First-principles data

crystal; case; functional; remark; Ru 3d5/2 core-level binding energy (CLBE, Fermi-level reference, aligned to one measured peak) [eV]; Ru 3d5/2 CLS relative to the substrate component [eV]
Ru(0001) surface with a 1/4 ML p(2×2) oxygen adlayer in hcp hollow sites; "surface Ru atom (bonded to 9 Ru, and to Cl of the adsorbate; 1.2 Å below the adsorbate-free surface's top heavy atom; one of 3 alike) beside reacted SiMe2Cl2 (split into C2H6ClSi (on O and Ru) and Cl (on Ru)), 0.99 nm⁻² coverage"; RPBE ΔSCF on r2SCAN+rVV10 geometries; "its lab check passed, but had no case like this; other products may be lower"; 279.67; -0.33